Simulation summary

Task: estimate the HSE result for silver at the gallium position in β-gallium oxide (charge -1, spin 1/2, on the Ga site with 6 O at a mean 2.00 Å, about C1 symmetry, nucleus: Ag with 6 O at 2.08 to 2.41 Å, part of the defect and with the most spin).
Answer: Voronoi spin population of the atom 0.558 electrons, PAW-sphere s spin population of the atom -0.004 electrons, net p-electron spin within the atom's projector augmented-wave sphere -0.004 electrons and d-projected spin magnetization within the atom's PAW sphere 0.576 electrons

Q: What does r2SCAN on HSE06 geometries give for boron at the gallium position next to iron at the gallium position in gallium nitride (GaN) (charge +1, spin 3, about C1 symmetry, nucleus: Fe with 4 N at 1.94 to 2.06 Å, part of the defect and with the most spin) (remark: a state with opposed spins is lower; not HSE06's ground state)?
A: The Voronoi spin population of the atom is 4.005 electrons.

Q: What does HSE give for In on Si's site next to Pt on Si's site in diamond cubic Si in Fd-3m (charge 0, spin 1/2, about Cs symmetry, nucleus: Si with 4 Si at 2.35 to 2.36 Å, 3.76 Å from the atom with the most spin, mean of 2 alike)?
A: The Voronoi spin population of the atom is 0.027 electrons, the PAW-sphere s spin population of the atom is 0.002 electrons, the net p-electron spin within the atom's projector augmented-wave sphere is 0.011 electrons and the d-projected spin magnetization within the atom's PAW sphere is 0.001 electrons.

Task: estimate the HSE result for zinc at the lanthanum position in A-type lanthanum oxide (charge -2, spin 1/2, about Cs symmetry, nucleus: La with 7 O at 2.39 to 2.73 Å, 5.54 Å from the atom with the most spin) (remark: this charge is never the stable one).
Answer: Voronoi spin population of the atom 0.003 electrons, d-projected spin magnetization within the atom's PAW sphere 0.001 electrons and f-projected spin magnetization within the atom's PAW sphere 0.001 electrons

Task: estimate the r2SCAN on HSE06 geometries result for iron at the germanium position in tetragonal germanium dioxide (charge -1, spin 5/2, about D2h symmetry, nucleus: Fe with 6 O at 1.96 to 1.99 Å, part of the defect and with the most spin).
Answer: Voronoi spin population of the atom 4.199 electrons

Q: What does DD-PBE0 on HSE06 geometries give for Ga on Si's site in 3C-SiC in F-43m (3C polytype, charge 0, spin 1/2, about C3v symmetry, nucleus: Si with 4 C at 1.87 to 1.89 Å, 4.9 Å from the atom with the most spin, mean of 3 alike)?
A: The Voronoi spin population of the atom is 0.007 electrons.

Task: estimate the r2SCAN on HSE06 geometries result for gold at the indium position in indium phosphide (InP) (charge +1, spin 3/2, about Td symmetry, nucleus: In with 4 P at 2.56 Å, 7.22 Å from the atom with the most spin, mean of 12 alike) (remark: the ground state is unsure).
Answer: Voronoi spin population of the atom -0.001 electrons

Q: What does HSE give for calcium at the hafnium position next to the copper interstitial in monoclinic hafnium oxide in P2_1/c, #14 (charge 0, spin 1/2, about C1 symmetry, nucleus: Hf with 7 O at 2.05 to 2.22 Å and 1 Cu at 2.58 Å, 2.58 Å from the atom with the most spin)?
A: The Voronoi spin population of the atom is -0.005 electrons and the d-projected spin magnetization within the atom's PAW sphere is -0.004 electrons.

Q: What does PBEsol on HSE06 geometries give for yttrium at the hafnium position next to yttrium at the zirconium position in ordered Hf0.5Zr0.5O2 in Pc, #7 (polar orthorhombic phase, Hf and Zr in alternate (001) planes, charge -1, spin 1/2, about C1 symmetry, nucleus: Hf with 7 O at 2.05 to 2.21 Å, 2.16 Å from the atom with the most spin) (remark: this charge is never the stable one)?
A: The Voronoi spin population of the atom is -0.011 electrons.

Task: estimate the r2SCAN on HSE06 geometries result for hafnium at the yttrium position next to a missing yttrium atom in C-type yttrium oxide (charge -1, spin 1/2, on the Y site with 6 O at a mean 2.28 Å and the Y site with 6 O at a mean 2.28 Å, about C1 symmetry, nucleus: Y with 6 O at 2.11 to 2.40 Å, 2.4 Å from the atom with the most spin) (remark: this charge is never the stable one).
Answer: Voronoi spin population of the atom -0.007 electrons

Task: estimate the DD-PBE0 on HSE06 geometries result for Ta on Zr's site next to interstitial H in monoclinic ZrO2 in P21/c (charge +1, spin 1/2, about C1 symmetry, nucleus: Ta with 7 O at 2.06 to 2.20 Å and 1 H at 2.36 Å, part of the defect and with the most spin) (remark: this charge is never the stable one).
Answer: Voronoi spin population of the atom 0.645 electrons

Task: estimate the HSE result for niobium at the silicon position in beta-silicon nitride (charge 0, spin 1/2, about Cs symmetry, nucleus: Si with 4 N at 1.69 to 1.74 Å, 3.03 Å from the atom with the most spin, mean of 2 alike).
Answer: Voronoi spin population of the atom 0.009 electrons, PAW-sphere s spin population of the atom 0.004 electrons, net p-electron spin within the atom's projector augmented-wave sphere 0.006 electrons and d-projected spin magnetization within the atom's PAW sphere 0.001 electrons

Q: What does HSE give for scandium at the aluminum position next to silicon at the aluminum position in aluminum nitride (AlN) (charge 0, spin 1/2, about C1 symmetry, nucleus: Al with 4 N at 1.87 to 1.90 Å, 5.32 Å from the atom with the most spin)?
A: The Voronoi spin population of the atom is 0.009 electrons, the PAW-sphere s spin population of the atom is 0.004 electrons, the net p-electron spin within the atom's projector augmented-wave sphere is 0.003 electrons and the d-projected spin magnetization within the atom's PAW sphere is 0.001 electrons.

Q: What does r2SCAN on HSE06 geometries give for yttrium at the aluminum position next to zinc at the aluminum position in alpha-alumina in R-3c, #167 (charge 0, spin 1/2, about C1 symmetry, nucleus: O with 4 Al at 1.86 to 2.00 Å, 2.48 Å from the atom with the most spin)?
A: The Voronoi spin population of the atom is 0.094 electrons.

Q: What does r2SCAN on HSE06 geometries give for a substitutional silver dopant in carbon (C) in Fd-3m, #227 (charge +1, spin 1, about C3v symmetry, nucleus: C with 4 C at 1.53 to 1.55 Å, 2.29 Å from the atom with the most spin, mean of 3 alike)?
A: The Voronoi spin population of the atom is 0.028 electrons.

Task: estimate the HSE result for nickel at the silicon position in sinoite (disilicon dinitride oxide) (charge 0, spin 2, about C1 symmetry, nucleus: Si with 1 O at 1.61 Å and 3 N at 1.71 to 1.75 Å, 3.09 Å from the atom with the most spin).
Answer: Voronoi spin population of the atom 0.005 electrons, PAW-sphere s spin population of the atom -0.003 electrons, net p-electron spin within the atom's projector augmented-wave sphere -0.006 electrons and d-projected spin magnetization within the atom's PAW sphere 0.005 electrons

Task: estimate the HSE result for zirconium at the silicon position next to a native oxygen interstitial in alpha-quartz silica (charge +1, spin 1/2, about C1 symmetry, nucleus: Si with 4 O at 1.60 to 1.63 Å, 4.16 Å from the atom with the most spin).
Answer: Voronoi spin population of the atom 0.000 electrons

Q: What does HSE give for Ru on In's site in bixbyite In2O3 in Ia-3 (charge +1, spin 1, on the In site with 6 O at a mean 2.18 Å, about Ci symmetry, nucleus: In with 6 O at 2.12 to 2.29 Å, 3.34 Å from the atom with the most spin, mean of 2 alike)?
A: The Voronoi spin population of the atom is 0.009 electrons, the PAW-sphere s spin population of the atom is 0.005 electrons, the net p-electron spin within the atom's projector augmented-wave sphere is 0.005 electrons and the d-projected spin magnetization within the atom's PAW sphere is 0.001 electrons.

Task: estimate the r2SCAN on HSE06 geometries result for silicon at the gallium position next to a missing phosphorus atom in gallium phosphide (GaP) (charge +1, spin 1/2, about Cs symmetry, nucleus: Ga with 4 P at 2.36 to 2.37 Å, 7.66 Å from the atom with the most spin, mean of 2 alike) (remark: this charge is never the stable one).
Answer: Voronoi spin population of the atom 0.010 electrons

Task: estimate the PBEsol on HSE06 geometries result for fluorine at the oxygen position next to yttrium at the zirconium position in zircon (ZrSiO4) (charge +1, spin 1/2, about C1 symmetry, nucleus: Si with 4 O at 1.60 to 1.67 Å, 1.67 Å from the atom with the most spin).
Answer: Voronoi spin population of the atom -0.005 electrons